First-principles data

When orthorhombic OsZrSi in Pnma (geometry optimized at the r²SCAN level, axis convention b < a < c) is calculated with PBEsol + Boltzmann transport with a constant relaxation time (remark: the same calculation in r2SCAN missed its lab check on Hall coefficients for a constant mean free path; it has a gap, or nearly one, in some functional, so may be no metal; a component's sign depends on the scattering that is assumed), the normal Hall coefficient at 295 K (low field along a, negative for n-type conduction) is 43.0 ×10⁻¹⁰ m³/C, the 295 K ordinary Hall coeff. (low field, B along b, − for electrons, + for holes) is 39.6 ×10⁻¹⁰ m³/C, the ordinary Hall resistivity per unit field ρH/B at 295 K for weak B along c (negative for electron-like conduction) is 23.2 ×10⁻¹⁰ m³/C and the direction-averaged initial slope dρ_H/dB of the ordinary Hall resistivity at 295 K (negative if electron-like) is 35.2 ×10⁻¹⁰ m³/C. When rhombohedral PbInRh3S2 in R-3m (crystal structure from r2SCAN) is calculated with DFT-PBEsol, the vF (Fermi-surface average) is 3.71 ×10⁵ m/s. When V_O in low-density a-InGaZnO4 (4.75 g/cm³) (S1 (168-atom structural model)) is calculated with HSE06 (relaxed in HSE06) + transition-state theory with r²SCAN prefactors (remark: a learned potential made the glass; not checked against measurements), the log10 of the defect diffusivity in cm²/s, charge +2, 100 °C is -22.6, the log10 of the defect diffusivity in cm²/s, charge +2, 200 °C is -18.1, the log10 of the defect diffusivity in cm²/s, charge +2, 300 °C is -15.2 and the log10 of the defect diffusivity in cm²/s, charge +2, 400 °C is -13.1. We ran HSE06-D3//r²SCAN+rVV10 on AlMe2Cl adsorbed on α-quartz SiO2(0001) with 9.7 F per nm² (undissociated, 0.70 molecules/nm²) (remark: not checked against measurements; counts from the monomer, though the vapour can be largely dimers; at best metastable, as a reacted form is lower in r2SCAN+rVV10) and found that its adsorption energy (negative if bound) is -0.55 eV. We ran rev-vdW-DF2 on CH3CHCH adsorbed on Si-terminated hexagonal MoSi2(10-11) (remark: this method missed its lab check) and found that its formation energy with CH4(g) and H2(g) as reference states is 1.97 eV. When gaseous InMe2(CH2SiMe3)⁻ (doublet, anion of: dimethyl(trimethylsilylmethyl)indium) is calculated with ωB97X-D3(BJ), the Hirshfeld charge of the indium atom is 0.12 e, the net Hirshfeld charge of each methyl (CH3) ligand is -0.34 e, the Hirshfeld charge on the trimethylsilylmethyl ligand is -0.44 e, the Hirshfeld spin on In is 0.73, the Hirshfeld Nα − Nβ for each methyl ligand is 0.09 and the Hirshfeld spin population on the trimethylsilylmethyl ligand is 0.09. When Hf on C's site in C in Fd-3m (neutral) is calculated with r²SCAN + T-matrix and Boltzmann transport (remark: this method missed its lab check; rough, as it's largely extrapolated to long waves), the κL at 300 K with 1 × 10²¹ defects/cm³ is 64.4 W m⁻¹ K⁻¹. We ran PBEsol ΔSCF on r²SCAN+rVV10 geometries on a C atom (bonded to H, C and N, and to O of the surface) of intact adsorbed pyrrole on p(2×2)-O/Ir(111) (0.25 ML, fcc hollow) (adsorbate coverage of 0.98 per nm²) (remark: its lab check passed, but had no case like this; a bond of the surface opens) and found that its binding energy Eb of the carbon 1s level with respect to the Fermi energy after calibration to one experimental line is 286.43 eV. We ran scalar-relativistic r²SCAN on an isolated pair of neutral Be and Sn atoms (lowest electronic state found, relative to the separate atoms) (remark: not checked against measurements) and found that its E_int at R = 0.9 Å is 64.70 eV, its E_int at R = 1 Å is 42.58 eV, its E_int at R = 1.1 Å is 28.76 eV, its E_int at R = 1.2 Å is 19.71 eV, its E_int at R = 1.3 Å is 13.54 eV and its E_int at R = 1.4 Å is 9.209 eV. We ran PBE0-D3(BJ)//ωB97X-D3(BJ) on the gas-phase ion-pair formation e⁻ + BMe(OtBu) → B(OtBu)⁺ (as loosely held pieces) + CH3⁻ + e⁻ (remark: not checked against measurements) and found that its thermodynamic threshold energy at 0 K is 10.67 eV. When a metal with a share of the trapped electrons at an O vacancy (charge 0) in a-InGaO (In:Ga = 1:2) is calculated with LAK ΔSCF on r²SCAN geometries (remark: not checked against measurements; a learned potential made the glass; some sites include a lasting rearrangement of the glass), the mean shift in In 3d core-electron binding energy (ΔCEBE) across 8 sites where the atom is indium, measured from that element's average in the defect-free film is -0.36 eV, the lower end of the range of In 3d binding-energy shifts ΔEb at 8 In sites (zero at the In mean of the film without defects) is -0.71 eV, the In 3d core-level shift (CLS) from the mean In 3d BE of the defect-free film, maximum across the 8 sites that are In is 0.03 eV, the 1-standard-deviation spread of the In 3d XPS chemical shift over the 8 sites at which that atom is indium is 0.24 eV, the In 3d core-level shift (CLS) averaged over the 3 sites with 3 O as bonded neighbours and referenced to the mean In binding energy in the defect-free film is -0.22 eV and the In 3d core-level shift (CLS) averaged over the 4 sites with 4 O as bonded neighbours and referenced to the mean In binding energy in the defect-free film is -0.38 eV. When Ge-doped 3C-SiC (F-43m, 7.6×10²⁰ cm⁻³, 1.56% of C sites substituted) (neutral dopants in a periodic supercell, undoped r2SCAN lattice parameters, without SOC) is calculated with HSE06 on r²SCAN geometries (remark: not checked against measurements), the zone-folding-corrected conduction-band group velocity relative to the undoped band's, at the Fermi level that one electron per dopant would give is 1, the Bloch spectral weight of the unfolded CB where EF would lie if each dopant donated one electron is 97 %, the Ge character of the conduction band at the Fermi level corresponding to one electron per dopant is 1.5 % and the projected weight of the undoped conduction band on the atom to be replaced, at the level one electron per dopant would reach is 0.4 %. When the aqueous species Co(C7H6N2)(H2O)5²⁺ (octahedral, quartet, ligand bound by 1 ring N, protonated at ring N; ligand, in any protonation state: benzimidazole) is calculated with B3LYP-D4/C-PCM with 12 explicit outer waters, the average distance from cobalt to the nitrogen donor in the ligand's ring is 2.099 Å, the average Co–OH₂ bond length is 2.151 Å, the number of hydrogen bonds donated to outer-sphere water molecules is 9 and the number of H-bonds accepted by the solute from the outer waters is 1. We ran RPBE//rev-vdW-DF2 on the elementary step SiSiSi* + * → Si2* + Si* on Mo(110) (remark: no saddle, as the path falls straight to the products) and found that its ΔE_max of the proposed path vs. adsorbed reactant is 0.59 eV. When a Si atom (in SiH3; bonded to 3 H, and to 2 Si and 2 Ti of the surface) of reacted Si2H6 (split into 2 × SiH3 (on Si and Ti)) on clean (001) face of TiSi2 in the C54 structure (adsorbate coverage of 0.64 per nm²) is calculated with PBEsol ΔSCF on r²SCAN+rVV10 geometries (remark: its lab check passed, but had no case like this; the thin slab distorts; the surface is metastable, as it has a lower form; other products may be lower), the binding energy Eb of the silicon 2p3/2 level with respect to the Fermi energy after calibration to one experimental line is 100.22 eV and the Si 2p3/2 CLS relative to the substrate component is 1.06 eV. We ran PBEsol on rescaled r²SCAN geometries (VASP) on Ti on Al's site at the intrinsic stacking fault on (111) in cubic aluminum antimonide in F-43m (charge state +1) (remark: not checked against measurements; uncertain by about 0.005 eV from the potential step across the fault) and found that its dopant segregation energy at the site closest to the fault plane, taken from the side of the polar fault with the lower dopant energy, negative values meaning segregation is favored is -0.054 eV. When tetrakis(dimethylamido)hafnium adsorbed on a full inhibitor layer of CF3COOH (bound by CF3COOH → C2O2F3* + ½ H2; 6.3 per nm²) on bare Ru(0001) surface (lateral cell area: 1.57 nm²) is calculated with transition-state theory on r²SCAN+rVV10 (remark: not checked against measurements; the adsorbed precursor is ionized, so this holds only at about one per cell; with estimated vibrations), the kB T² d ln k_des/dT for molecular desorption at 250 °C is 0.84 eV, the log₁₀ of the Arrhenius prefactor for desorption of the intact molecule, in s⁻¹, at 250 °C is 19.1, the log10 of the molecular desorption rate constant in s⁻¹ at 150 °C is 9.1, the log10 of the molecular desorption rate constant in s⁻¹ at 250 °C is 11.0 and the log10 of the molecular desorption rate constant in s⁻¹ at 350 °C is 12.3. When a vanadium-on-silicon substitution in 4H-silicon carbide (at the k site of Si, total magnetic moment 0 μ_B for q = +1 and 1 μ_B for q = 0) is calculated with DD-r²SCAN + one-dimensional multiphonon theory with HSE06 coupling (remark: such values missed their lab check badly, and real capture can be far faster), the σp(T = 300 K) for direct multiphonon capture of a hole at a defect of charge 0 is 2.1e-19 cm². We ran DD-PBE0 on amorphous indium zinc oxide with In:Zn = 5:1 (remark: a learned potential made the glass; larger cells give narrower gaps) and found that its computed Eg including tail states is 2.49 eV. When tetragonal P42/nmc HfO2 co-doped with Sc on 3.12% of cation sites and F on 1.56% of anion sites (zero external stress, random alloy modelled by one Hf31ScO63F SQS) is calculated with DFT-PBEsol (remark: not checked against measurements), the min(apc, bpc, cpc) is 5.047 Å, the bpc (apc ≤ bpc ≤ cpc) is 5.047 Å and the maximum pseudocubic lattice parameter is 5.169 Å. We ran rev-vdW-DF2 on the dissociation of adsorbed CH2CHCHC into adsorbed CHCHCHC and H on the Co/Si-terminated CoSi(100) surface (remark: this method missed its lab check) and found that its activation energy from the adsorbed reactant is 0.40 eV. We ran LAK + Boltzmann transport with a constant mean free path on MgCuSn in F-43m (r2SCAN structure) (remark: the same calculation in r2SCAN missed its lab check) and found that its initial slope dρ_H/dB of the ordinary Hall resistivity at 295 K (negative if electron-like) is 1.96 ×10⁻¹⁰ m³/C. We ran PBE0-D3(BJ) on gaseous PI and found that its dipole moment μ is 0.07 D, its HOMO level is -6.71 eV, its computed HOMO/LUMO gap, ΔEH-L is 3.69 eV, its ZPVE is 2.3 kJ/mol, its absolute entropy at 298 K (standard state) is 256 J/(mol K) and its harmonic wavenumber of the most intense infrared absorption is 382 1/cm. We ran PBE0-D3(BJ) on gaseous FeCpCl(CO)2 and found that its dipole moment μ is 5.33 D, its HOMO level is -6.69 eV, its computed HOMO/LUMO gap, ΔEH-L is 5.14 eV, its ZPVE is 275.1 kJ/mol, its absolute entropy at 298 K (standard state) is 423 J/(mol K) and its harmonic wavenumber of the most intense infrared absorption is 2132 1/cm. When a fluorine-on-nitrogen substitution in hexagonal gallium nitride (M_tot = 1 μ_B at q = +1, M_tot = 0 μ_B at q = 0) is calculated with DFT-HSE06 (remark: one charge is never the lowest (negative U)), the total mass-weighted distortion ΔQ (+1/0) is 5.06 amu^½ Å and the ΔR_max between charge states +1 and 0 is 0.47 Å. We ran r²SCAN+rVV10 on Mg-doped layered hexagonal ZnO (50% of cation sites, layers held flat) (+1% biaxial strain relative to the wurtzite phase's (0001) plane, one Zn24Mg24O48 SQS cell) and found that its unit-cell volume per cation site is 21.09 Å^3, its ratio of the c to the a lattice parameter is 1.381 and its half the trace of the in-plane stress tensor (tensile positive) is -18.0 GPa. We ran r²SCAN+rVV10 on Sr-doped layered hexagonal ZnO (16.7% of cation sites, layers held flat) (zero external stress, random alloy modelled by one Zn40Sr8O48 SQS) (remark: not checked against measurements) and found that its relative energy with respect to the wurtzite phase is 128.6 meV per formula unit. We ran B2GP-PLYP-D3(BJ)//ωB97X-D3(BJ) on gaseous RuOCl2 (name: dichlorooxoruthenium) (remark: not checked against measurements) and found that its anion VDE is 3.05 eV. We ran HSE06 on r²SCAN geometries on an In atom (with a share of the trapped electrons; neighbours O at 2.19, 2.28, 2.34 and 2.63 Å; nearest metal In at 3.36 Å; 1.83 Å from the defect) at an O vacancy (charge 0; the missing O was bonded to 2 In and 2 Zn; nearest metals In at 1.8 Å, In at 2.2 Å, Zn at 2.4 Å, Zn at 3.0 Å and Zn at 3.4 Å) in amorphous mixed oxide of indium, gallium and zinc in the atomic proportions 1:1:4 (remark: such values missed their lab check, which had only other elements; a learned potential made the glass; it may ionize in a larger cell) and found that its ¹¹⁵In NQCC (C_Q) is 318 MHz and its EFG asymmetry parameter η is 0.54. We ran scalar-relativistic LDA on a free pair of neutral krypton and lutetium atoms (lowest-lying state found, central collision (b = 0), energy in the centre-of-mass frame) (remark: not checked against measurements) and found that its r_min(E = 1 eV) is 2.373 Å, its r_min(E = 3 eV) is 2.097 Å, its r_min(E = 10 eV) is 1.780 Å, its r_min(E = 30 eV) is 1.488 Å, its r_min(E = 100 eV) is 1.178 Å and its r_min(E = 300 eV) is 0.919 Å. We ran DFT-PBEsol on Al-site W at the [1-10] symmetric tilt Σ3 (112) grain boundary in CsCl-type RhAl (one segregated atom for every 0.87 nm² of boundary) (remark: not checked against measurements) and found that its Rice-Wang change in work of separation per solute atom, solute at its most stable site on either fracture surface (negative if embrittling) is -0.53 eV. When the gas-phase dissociative ionization e⁻ + NHtBu → tBu⁺ + NH + 2 e⁻ (parent molecule: tert-butylaminyl radical) is calculated with ωB97M-V//ωB97X-D3(BJ) (remark: not checked against measurements), the thermodynamic threshold energy at 0 K is 9.91 eV.